DFT results

With DFT-r2SCAN, we obtain for NbCoH<sub>3</sub> (space group Cmcm) an average volume per atom of 7 Å³/atom.

With DFT-r2SCAN, we obtain for Sr<sub>2</sub>SBr<sub>2</sub> (space group P6<sub>3</sub>mc) an average volume per atom of 34 Å³/atom.

With r2SCAN+rVV10, we obtain for CsCaBi (space group Pnma) a net magnetic moment μ of 0.0 Bohr magnetons per atom.

With r2SCAN+U, we obtain for KPdCrF<sub>6</sub> (space group C2) a density ρ of 3.59 g cm⁻³ and a formation energy with respect to competing phases of 24 meV atom⁻¹.

Calculations on Li<sub>2</sub>CaMgBi<sub>2</sub> (space group P-4m2) with DFT-HSE06 yield a calculated band gap of 1.3 eV.

Calculations on SrEuCrNbO<sub>6</sub> (space group F-43m) with DFT-r2SCAN yield a site magnetic moment (max.) of 6.73 μB, a J<sub>s</sub> of 0.38 T and an abs((N_↑ − N_↓)/(N_↑ + N_↓)) at E<sub>F</sub> of 100 %.

With diffusion Monte Carlo on cohesion (with LDA's fixed nodes), we obtain for rubidium iodate (space group R3m) a cohesive energy E<sub>coh</sub> from diffusion quantum Monte Carlo of 2.98 eV/atom.

With DFT-PBEsol, we obtain for CeAsS (space group P4/nmm) an average volume per atom of 21 Å³/atom.